With ωB97M-V//ωB97X-D3(BJ), we obtain for CF₃CH₂OH → OCH₂CF₃ + H (gas phase) (parent molecule: 2,2,2-trifluoroethanol) (remark: not checked against measurements) a D_0 of 4.46 eV.
Calculations on the initial uptake of MoOF4 after the inhibitor acetylacetone (enol) (100 Pa; a layer with a one-molecule gap in each cell wherever it stays) on bare Mo(110) versus amorphous SiO2 with 4.1 OH per nm² (precursor at 10 Pa) with transition-state theory on rev-vdW-DF2//r²SCAN+rVV10 (no better than guessing on published processes) (remark: this method missed its lab check on sticking probabilities; first steps on ideal surfaces, not a film's selectivity; one patch of a glass that a learned potential made; the slab has a lower form; this approach missed its lab check on selectivity; uptake on Mo(110) may be too high) yield a log10[uptake rate on Mo(110) / uptake rate on SiO₂] at 250 °C of 0.7 and a log10[uptake rate on Mo(110) / uptake rate on SiO₂] at 400 °C of 1.5.
Calculations on Si on the As site in cubic BAs (F-43m) (in its lowest form at each charge) with DFT (r2SCAN) (remark: not checked against measurements) yield an elastic dipole P at charge -1, Fermi level at the valence band maximum, with Pij = P δij (positive for expansion of the host) of -1.9 eV.
Calculations on the reaction aniline → NHPh* + H* (dissociative adsorption) on Ru(0001) clean surface (1.01 nm² cell) with transition-state theory on RPBE//r²SCAN+rVV10 (remark: r2SCAN+rVV10 missed its lab check on barriers) yield a log₁₀ of the first-order rate constant for reaction from the adsorbed state, in s⁻¹, at 100 °C of 3.7, a log₁₀ of the first-order rate constant for reaction from the adsorbed state, in s⁻¹, at 200 °C of 5.7, a log₁₀ of the first-order rate constant for reaction from the adsorbed state, in s⁻¹, at 300 °C of 7.0 and a log₁₀ of the first-order rate constant for reaction from the adsorbed state, in s⁻¹, at 400 °C of 8.0.
Calculations on the cobalt–technetium neutral-atom pair in isolation (lowest electronic state found, relative to the separate atoms) with scalar-relativistic MP2 (remark: not checked against measurements) yield a potential energy of interaction with the atoms 0.7 Å apart of 535.5 eV, a potential energy of interaction with the atoms 0.8 Å apart of 298.2 eV, a potential energy of interaction with the atoms 1 Å apart of 100.6 eV and a potential energy of interaction with the atoms 1.1 Å apart of 57.68 eV.
With DFT (r2SCAN), we obtain for Zn on Si's site next to interstitial Cu in diamond cubic Si (Fd-3m) (in its lowest form at each charge) (remark: the spin is unsure) a minimum eigenvalue of the elastic dipole tensor P(q = +1), electron chemical potential at the VBM (positive for a defect that expands the host) of 1.1 eV, a median eigenvalue of Pij for q = +1 and EF = Ev (positive = lattice expansion) of 1.1 eV and a highest elastic dipole principal value for the defect with charge +1, Fermi level at the top of the valence band (expansion positive) of 11.0 eV.
Calculations on gaseous W(CO)4(SMe2) (name: tetracarbonyl(dimethyl sulfide)tungsten) with B2GP-PLYP-D3(BJ)//ωB97X-D3(BJ) (remark: not checked against measurements) yield a vertical ionization energy of 7.60 eV, an IP_ad of 7.36 eV, an EA_v of 1.20 eV, an AEA of 1.40 eV and a vertical detachment energy of the anion of 1.66 eV.
Calculations on the reaction IrF* → Ir* + F* on Ir(211) precovered with 5.5 F per nm² (1.09 nm² cell) with harmonic transition-state theory on RPBE//rev-vdW-DF2 (remark: the barrier may be too high, as the path starts above the reactants' lowest state; may be too fast, as any rise to the separated fragments isn't counted) yield a log10(kf/s⁻¹) at 200 °C of -10.4, a log10(kf/s⁻¹) at 300 °C of -6.5 and a log10(kf/s⁻¹) at 400 °C of -3.8.
With rev-vdW-DF2, we obtain for HCOOH* → HCOO* + H* on Mo(110) already carrying 10.7 × 10¹⁴ O adatoms/cm² (1.12 nm² cell) (remark: this method missed its lab check on clean surfaces' barriers; the layer has a lower arrangement that the search missed; counts from the reactant's rearranged layer; the top may be too high, as its layer is in a higher form than the reactant's) a TS energy shift, covered minus clean surface, gas-referenced of 0.96 eV.
Calculations on the Al(C₂H₅)₂ + NiCl₂ → Al(C₂H₅)₂Cl + NiCl reaction with all species adsorbed on Al/Ni-terminated NiAl(110) with rev-vdW-DF2 (remark: this method puts whole depositions too far uphill) yield an energy change of the surface reaction, each species adsorbed on its own of -0.03 eV.
With hybrid DFT (HSE06), we obtain for F on the N site next to P on the N site in wurtzite GaN (P6₃mc) (in its lowest form at each charge) (remark: not checked against measurements) a P_min (q = 0), lowest principal value of the elastic dipole tensor Pij (P > 0 for expansion) of 13.8 eV, a second-largest principal component of the elastic dipole tensor for charge state 0 (positive if the defect expands the lattice) of 27.1 eV and a largest eigenvalue of the defect force-dipole tensor at charge 0 (positive when the defect expands the lattice) of 32.7 eV.
Calculations on dissociation of adsorbed AlI₂ into adsorbed AlI and an adsorbed I atom on Al-terminated γ-TiAl(110) with harmonic transition-state theory on RPBE//rev-vdW-DF2 yield a log10(kf/s⁻¹) at 200 °C of 9.9, a log10(kf/s⁻¹) at 300 °C of 10.3, a log10(kf/s⁻¹) at 400 °C of 10.6 and a log10 of the reverse reaction rate per site in s⁻¹ at unit coverages and 300 °C of 11.2.
With PBE0-D3(BJ)//ωB97X-D3(BJ), we obtain for the gas-phase dissociation TiCl(OEt) → Ti(OEt) + Cl (remark: not checked against measurements; a ground state's spin is unsure) a D_0 of 5.22 eV.
Calculations on an O atom (bonded to 2 In and 2 Zn at 2.09 to 2.18 Å) in InGaZnO₄ (amorphous, low density, 5.24 g/cm³) (defect-free, quenched sample 4) with DFT (r2SCAN) (remark: such values missed their lab check; a learned potential made the glass) yield a ¹⁷O quadrupolar coupling constant C_Q of 3.50 MHz and a η (EFG) of 0.62.
With rev-vdW-DF2//r²SCAN+rVV10, we obtain for SF₆ on unpassivated InP(110) (coverage 0.68 per nm², intact) (remark: the same calculation in r2SCAN+rVV10 missed its lab check; at best metastable, as a reacted form is lower in r2SCAN+rVV10) an Ead (negative values indicate attraction to the surface) of -0.21 eV.
Calculations on the deposition of WSi₂(s) from W(C₆H₆)₂(g) and 2/3 Si₃H₈(g), releasing 2 C₆H₆(g) and 8/3 H₂(g) with RPBE//rev-vdW-DF2 (remark: this method missed its lab check, putting depositions too far uphill) yield an electronic contribution to the reaction energy of -3.96 eV, a ΔG_rxn (200 °C, each gas at 1 bar) of -5.63 eV, a ΔG_rxn (300 °C, each gas at 1 bar) of -5.96 eV and a ΔG_rxn (400 °C, each gas at 1 bar) of -6.29 eV.
Calculations on the gas-phase dissociation TaCl5(PMe3) → TaCl4(PMe3) + Cl with B2GP-PLYP-D3(BJ)//ωB97X-D3(BJ) (remark: not checked against measurements) yield a D_0 of 3.82 eV.
With scalar-relativistic r²SCAN, we obtain for the beryllium–nitrogen neutral-atom pair in isolation (lowest electronic state found, relative to the separate atoms) (remark: not checked against measurements) a potential energy of interaction with the atoms 1.2 Å apart of -0.152 eV and a potential energy of interaction with the atoms 1.3 Å apart of -1.107 eV.
With PW6B95-D3(BJ)//ωB97X-D3(BJ), we obtain for the gas-phase reaction SiCl3(CH2CH2CH3) + Si(O)(OSiH3)3 → SiCl3(CH2CH2CH2) + Si(OH)(OSiH3)3 (second reactant: a molecular model of a non-bridging oxygen, which is an Si-O radical; surface modeled: silica) (remark: not checked against measurements) a H(products) − H(reactants) at 298 K of -78.3 kJ/mol.
With rev-vdW-DF2, we obtain for Hf(HCl)NCl/HfN(100) with mixed Hf/N termination (remark: the program warned about an electronic state) a net Bader charge of the adsorbate of -0.85 e, a change in work function due to adsorption of one adsorbate per 1.03 nm² of 0.42 eV and a wavenumber of the stiffest harmonic adsorbate mode of 2737 cm-1.
Calculations on the gas-phase reaction NiCl2(PMe3)2 → NiCl2(PMe3) + PMe3 with a collision-limit estimate on CCSD(T)//PBE0-D3(BJ) (remark: not checked against measurements; a ground state's spin is unsure; a large T1 diagnostic) yield a maximum possible log10 k∞ at 200 °C, k∞ in s⁻¹ of 2.0, a maximum possible log10 k∞ at 300 °C, k∞ in s⁻¹ of 5.2 and a maximum possible log10 k∞ at 400 °C, k∞ in s⁻¹ of 7.5.
Calculations on Zr_Al at the unstable stacking fault along the 1/6[11-2] slip path on (111) in cubic Al (Fm-3m) with PBEsol on r²SCAN geometries (remark: not checked against measurements) yield an E_seg at the site nearest the fault plane, negative for binding of -0.159 eV.
Calculations on the silicon nitride wet-etch step in which aqueous H₃O⁺ breaks the Si-N bond of the model cluster Si(OH)₃-N(SiH₃)₂ by acid hydrolysis (3 further explicit waters, etchant at 1 mol/L, associative path) with DLPNO-CCSD(T)/CBS//B3LYP-D4 plus ωB97M-V/SMD solvation (remark: this method missed its lab check; ωB97M-V's Si-N barriers are far below those from measured etch rates) yield a maximum Gibbs energy rise from the reactants or any minimum to a later transition state at 25 °C of 71.6 kJ/mol and a common logarithm of the transition-state theory (TST) rate per bond per second in 1 molar etchant at 25 °C of 0.2.
With rev-vdW-DF2//r²SCAN+rVV10, we obtain for the etch step (*O)Si(CH3)3 + HF(g) + NH3(g) → *OH + NH3(g) + SiF(CH3)3(g) (HF breaking the last Si-O back bond, with NH3 as the proton's relay) on hydroxylated (101) face of α-cristobalite (SiO₂) bearing 4.9 Q³ silanols per nm² (1.63 nm² cell) (remark: not checked against measurements; other bonds change too) a relative energy of the separated products (separated reactants = 0) of -0.03 eV, a relative energy of the adsorbed product state (separated reactants = 0) of -1.14 eV and a combined desorption energy of the two volatile products of 1.11 eV.
With HSE06 on r²SCAN+rVV10 geometries, we obtain for AlN (wurtzite), B content 8.33% of cation sites ((0001) film at +3% biaxial strain, one quasi-random Al44B4N48 cell, lowest unconstrained path found for polarization reversal in 48 formula units) (remark: not checked against measurements) a ferroelectric switching barrier of 73.6 meV per formula unit.
With CCSD(T)//ωB97X-D3(BJ), we obtain for the gas-phase DEA reaction MoBr₂ + e⁻ → MoBr + Br⁻ (remark: not checked against measurements) a 0 K thermochemical limit for the reaction of 0.02 eV.
Calculations on the gas-phase dissociative electron attachment e⁻ + VCl3(NCO) → VCl2(NCO) + Cl⁻ with PBE0-D3(BJ)//ωB97X-D3(BJ) (remark: not checked against measurements) yield a 0 K thermochemical limit for the reaction of -0.44 eV.
With binary-encounter-Bethe (BEB) theory on Hartree-Fock orbitals with an ωB97M-V threshold, we obtain for gaseous In(NEtMe)3 (name: tris(ethylmethylamido)indium) (remark: not checked against measurements) a total ionization cross section at an incident electron energy of 50 eV of 32.4 Å², a total ionization cross section at an incident electron energy of 70 eV of 34.7 Å², a total ionization cross section at an incident electron energy of 100 eV of 34.1 Å², a total ionization cross section at an incident electron energy of 200 eV of 27.5 Å², a total ionization cross section at an incident electron energy of 500 eV of 16.3 Å² and a total ionization cross section at an incident electron energy of 1000 eV of 9.96 Å².
Calculations on the gas-phase dissociative ionization e⁻ + c-C5HF7 → C5HF6⁺ (SMILES F[C]1C(F)=CC(F)(F)C1(F)F) + F + 2 e⁻ (parent molecule: 1,3,3,4,4,5,5-heptafluorocyclopentene) with ωB97M-V//ωB97X-D3(BJ) yield a 0 K thermochemical limit for the reaction of 13.33 eV.
Calculations on the ligand transfer F* + Si(CH3)4 → CH3* + SiF(CH3)3, which hands CH3 to a top Al atom (originally bonded to 6 F) on sixfold-coordinated site on the α-AlF₃ (01-12) surface (1.92 nm² cell) with ωB97M-V//r²SCAN+rVV10 (remark: not checked against measurements; the product has a lower form) yield a ΔEr from isolated reactants to desorbed products of 1.70 eV and an energy change on desorption of the gaseous product of 1.57 eV.
With DFT (PBEsol), we obtain for Al₀.₇₅Sc₀.₂₅N (wurtzite), B content 8.33% of cation sites ((0001) film at +3% biaxial strain, one quasi-random Al32Sc12B4N48 cell) (remark: not checked against measurements) a clamped static relative permittivity perpendicular to the c axis of 10.73 and a c-axis static dielectric constant, strain-clamped of 15.64.
With HSE06-D3(BJ)//r²SCAN+rVV10 with a CCSD(T) cluster correction, we obtain for the etch step (*Ge)2(*GeH)GeH + H2O(g) + NH3(g) → (*Ge)2(*GeH)Ge(OH) + H2(g) + NH3(g) (H2O replacing H, with NH3 as the proton's relay) on H-terminated Ge(100)-(2×1) (one H per dimer atom) (1.28 nm² cell) (remark: r2SCAN+rVV10 missed its lab check on barriers) a forward barrier from the adsorbed state of 1.84 eV, a ΔETS vs. isolated reactants of 1.21 eV, a reverse barrier from the adsorbed products of 1.57 eV and an overall activation barrier including desorption (largest uphill energy difference from any state to a later one) of 1.84 eV.